{"formula": "otherwise H-covered Si(111)", "case": "reaction Br* + H* → HBr(g) (recombinative desorption) at two neighbouring top atoms (Ge-Br and Ge-H), 1.15 nm² cell", "xc": "r²SCAN+rVV10", "R(Br-H) in the transition-state geometry, new bond [Å]": 1.53, "TS bond length of the Ge–H bond that is cleaved [Å]": 2.06, "TS bond length of the Ge–Br bond that is cleaved [Å]": 3.57, "lower bound on the magnitude of the imaginary frequency at the transition state [cm^-1]": 108}